Calculated properties

PBEsol run on WPt6Sn (P4/mmm) finished: elastic stiffness constant C33 = 331.0 GPa, elastic stiffness constant C44 = 52.78 GPa, VRH Poisson's ratio = 0.370, longitudinal acoustic velocity (polycrystalline average) = 4.212 km/s, transverse acoustic velocity vT in polycrystalline form = 1.911 km/s, θD from elastic constants = 256.4 K
PBEsol run on Mn2FeSi (P4/mmm) finished: V/N = 11.1 Å³ per atom
MEAM (force field) run on 15R-SiC (R3m), -1.6% uniaxial strain along [1-100] finished: elastic strain energy = 2.989 meV per atom, σ_uniaxial (tensile > 0) = -5.744 GPa
HSE06 run on ordered Zn0.75Hg0.25Se (Pmm2), Pm order finished: V/N = 24.6 Å³ per atom